OH-terminated amorphous HfO₂ (6.7 OH nm⁻²), reaction [C5HF6O2]* + HfCl4 → Cl* + [C5HF6O2]HfCl3* at a full inhibitor layer of hexafluoroacetylacetone (enol) (bound by Hhfac + OH* → C5HO2F6* + H2O; 2.5 per nm²), less one molecule per cell,, 1.19 nm² surface unit cell, gas-phase pressure of 10 Pa by transition-state theory on rev-vdW-DF2//r2SCAN+rVV10 (remark: not checked against measurements; a lower path may exist; from a constrained structure, not a true saddle; one patch of a glass that a learned potential made; the reference layer relaxed to a lower form; the top may be a constrained point on the way into the layer; the top of the way in, as none of the reaction's own was located; with estimated vibrations) → decadic logarithm of the rate coefficient in s⁻¹ for reaction out of the adsorbed state at 250 °C 5.4
pristine Cu(100), MoCl5 adsorbed on a full inhibitor layer of butanethiol (bound by BuSH → C4H9S* + ½ H2; 5.9 per nm²), 1.01 nm² surface unit cell, gas-phase pressure of 10 Pa by transition-state theory on optB88-vdW//r2SCAN+rVV10 (remark: not checked against measurements; each molecule is taken to wait as the bound ion; the adsorbed precursor is ionized, so this holds only at about one per cell; with estimated vibrations) → log10(equilibrium coverage) of the molecularly adsorbed species at 400 °C, as a fraction of sites and with reactions neglected -4.0
pristine W(110), dimethylbis(methylcyclopentadienyl)hafnium adsorbed on a full inhibitor layer of acetylacetone (enol) (bound by Hacac → C5H7O2* + ½ H2; 2.7 per nm²), 1.48 nm² surface unit cell, gas-phase pressure of 10 Pa by transition-state theory on r2SCAN+rVV10 (remark: not checked against measurements; with estimated vibrations) → log10(equilibrium coverage) of the molecularly adsorbed species at 250 °C, as a fraction of sites and with reactions neglected -8.7
TiN(111), with a full layer of O in the places of the next N, and H on one O in three, carrying the product of O-H* + Ru(dmbd)(CO)3 → O-Ru(CO)3(dmbd·H)*, reaction Ru(CO)3(dmbd·H)* + H2 → Ru(CO)2(dmbd·H)(H2)* + CO, 0.93 nm² surface unit cell, gas-phase pressure of 10 Pa by transition-state theory on rev-vdW-DF2//r2SCAN+rVV10 (remark: not checked against measurements) → log10 of the reactive sticking coefficient at 250 °C -7.1
bare Ge(100), with buckled dimers (p(2×2)), reaction Si3H8 → SiH(SiH3)2* + H*, 1.28 nm² cell, gas at 10 Pa by transition-state theory on optB88-vdW//r2SCAN+rVV10 (remark: r2SCAN+rVV10 missed its lab check on sticking probabilities; a lower path may exist) → Arrhenius parameter E_a for the rate constant from the adsorbed state at 250 °C 0.53 eV, decadic logarithm of the rate coefficient in s⁻¹ for reaction out of the adsorbed state at 250 °C 8.1, log10(k_rev/s⁻¹) at 250 °C -2.9, log10 of the reactive sticking coefficient at 250 °C -4.2
OH-terminated amorphous SiO₂ (4.1 OH nm⁻²), TiI4 adsorbed on a full inhibitor layer of (dimethylamino)trimethylsilane (bound by SiMe3(NMe2) + H* → SiC3H9* + C2H7N; 2.8 per nm²), less one molecule per cell,, 1.45 nm² periodic slab model by optB88-vdW//r2SCAN+rVV10 (remark: not checked against measurements; one patch of a glass that a learned potential made; the slab has a lower form) → molecular adsorption energy (negative if bound) -0.77 eV
pristine Ru(0001), reaction [C5H14NSi]* + Cu(hfac)2 → hfac* + [C5H14NSi]Cu(hfac)* (Cu(hfac)2 = bis(hexafluoroacetylacetonato)copper) at a full inhibitor layer of (dimethylamino)trimethylsilane (bound by SiMe3(NMe2) → SiC5H14N* + ½ H2; 1.9 per nm²), 1.57 nm² periodic slab model by r2SCAN+rVV10 (remark: not checked against measurements; from a constrained structure, not a true saddle) → transition-state energy relative to the separated reactants -0.31 eV
a-MoO₃ with 4.1 OH/nm² (Mo native oxide model), dicarbonyl(methylcyclopentadienyl)(nitrosyl)molybdenum adsorbed, 1.46 nm² periodic slab model by transition-state theory on HSE06-D3(BJ)//r2SCAN+rVV10 (remark: not checked against measurements; one patch of a glass that a learned potential made) → Arrhenius desorption activation energy of the intact molecule at 250 °C 0.95 eV, log10[k_des,mol (s⁻¹)] at 150 °C 7.1, log10[k_des,mol (s⁻¹)] at 250 °C 9.3, log10[k_des,mol (s⁻¹)] at 350 °C 10.8, log10[k_des,mol (s⁻¹)] at 450 °C 11.8